| formula | space group | system | method | remark | result |
|---|---|---|---|---|---|
| orthorhombic Au-Ni-Ag-In compound Au2Ni3AgIn2 | C222 | - | PBEsol | - | lowest optical phonon frequency at Γ (imaginary shown as negative) 44.61 1/cm |
| In2Te5 | C2/m | +2.25% uniaxial strain along [010], other dimensions held | rVV10 | - | lowest optical phonon frequency at Γ (imaginary shown as negative) 30.26 1/cm |
| monoclinic La6N4SO | C2/m | - | PBEsol | - | lowest optical phonon frequency at Γ (imaginary shown as negative) 60.77 1/cm |
| rhombohedral calcium lanthanum tantalum oxide Ca2LaTaO6 | R-3 | - | r2SCAN | - | lowest optical phonon frequency at Γ (imaginary shown as negative) 117.8 1/cm; direction-averaged lattice contribution to the thermal conductivity at room temperature 3.533 W/mK; basal-plane (⊥ c) lattice thermal conductivity at room temperature 3.548 W/mK; c-axis lattice thermal conductivity at room temperature 3.503 W/mK; mean phonon thermal conductivity κph at room temperature, excluding phonon-isotope scattering 3.535 W/mK |
| trigonal tin lead germanide SnPb3Ge4 | P3m1 | - | r2SCAN | - | lowest optical phonon frequency at Γ (imaginary shown as negative) 16.03 1/cm |
| B1 CdS | - | +4.5% strain along [001], no Poisson relaxation | vdW-DF-C09 | - | lowest optical phonon frequency at Γ (imaginary shown as negative) 50.12 1/cm |
| trigonal strontium lanthanum platinum phosphide SrLaPt2P2 | P-3m1 | - | PET-MAD-S 1.6 (machine-learned potential) | - | lowest optical phonon frequency at Γ (imaginary shown as negative) 58.49 1/cm |
| SrCuH3 | Cmc21 | - | r2SCAN | - | lowest optical phonon frequency at Γ (imaginary shown as negative) 96.75 1/cm; average ε∞ 5.594; n_avg (long-wavelength limit, mean over directions) 2.365 |
| ZnCdP4 | Pc | +3% shear strain between [010] and [001] | PBEsol | - | lowest optical phonon frequency at Γ (imaginary shown as negative) 65.70 1/cm; average ε∞ 10.30; n_avg (long-wavelength limit, mean over directions) 3.209 |
| cubic copper cobalt phosphide CuCoP | F-43m | - | HSE06 | - | lowest optical phonon frequency at Γ (imaginary shown as negative) 218.5 1/cm |
| rhombohedral magnesium cadmium tin telluride Mg2CdSn2Te5 | R3m | cell parameters taken from Mg2CdZn2Te5 | PBEsol | - | lowest optical phonon frequency at Γ (imaginary shown as negative) -36.95 1/cm |
| orthorhombic molybdenum carbide MoC | Cmcm | - | PBEsol | - | lowest optical phonon frequency at Γ (imaginary shown as negative) 138.7 1/cm |
| La4Pd2Zn2BC | I4/mmm | - | HSE06 | - | lowest optical phonon frequency at Γ (imaginary shown as negative) 10.40 1/cm |
| orthorhombic GaAl3N3P | Amm2 | - | r2SCAN | - | lowest optical phonon frequency at Γ (imaginary shown as negative) 114.9 1/cm |
| Ba2MnTeO6 | Fm-3m | - | HSE06 | not the ground state | lowest optical phonon frequency at Γ (imaginary shown as negative) 99.30 1/cm |
| tetragonal LaPd2GeSi | I4mm | - | PBEsol | - | lowest optical phonon frequency at Γ (imaginary shown as negative) 79.18 1/cm |
| tetragonal lanthanum silver telluride LaAgTe | P4/nmm | +1.5% [100] uniaxial strain | HSE06 | - | lowest optical phonon frequency at Γ (imaginary shown as negative) 37.18 1/cm |
| rhombohedral hafnium niobium carbide HfNbC | R3m | - | PBEsol | - | lowest optical phonon frequency at Γ (imaginary shown as negative) 159.4 1/cm |
| trigonal beryllium cadmium zinc selenide Be2CdZn3Se6 | P3m1 | - | PBEsol | - | lowest optical phonon frequency at Γ (imaginary shown as negative) 30.61 1/cm; average ε∞ 6.916; n_avg (long-wavelength limit, mean over directions) 2.630 |
| monoclinic ZnTeO4 | P2/c | - | PET-OMat-S+D3(BJ) (machine-learned potential) | - | lowest optical phonon frequency at Γ (imaginary shown as negative) 112.6 1/cm |
| orthorhombic vanadium nickel silicide V2NiSi2 | Immm | - | r2SCAN | - | lowest optical phonon frequency at Γ (imaginary shown as negative) 99.55 1/cm |
| tetragonal cesium indium sulfide CsInS2 | I-4m2 | - | PET-OMAD-S (machine-learned potential) | - | lowest optical phonon frequency at Γ (imaginary shown as negative) 58.84 1/cm; direction-averaged lattice contribution to the thermal conductivity at room temperature 2.188 W/mK; basal-plane (⊥ c) lattice thermal conductivity at room temperature 2.633 W/mK; c-axis lattice thermal conductivity at room temperature 1.300 W/mK; mean phonon thermal conductivity κph at room temperature, excluding phonon-isotope scattering 2.197 W/mK |
| trigonal SnGe4C | P3m1 | - | PBEsol | - | lowest optical phonon frequency at Γ (imaginary shown as negative) 43.46 1/cm |
| Nb4Rh4Ga2BiSb | I-4 | - | PBEsol | - | lowest optical phonon frequency at Γ (imaginary shown as negative) 93.52 1/cm |